Computed values

r²SCAN+rVV10 run on cubic BiPdTe(100) [#198], BiTe termination above 2 Pd finished: Te surface-atom displacement along the outward normal, referenced to the slab center = 0.00 angstrom, Bi surface-atom displacement along the outward normal, referenced to the slab center = -0.06 angstrom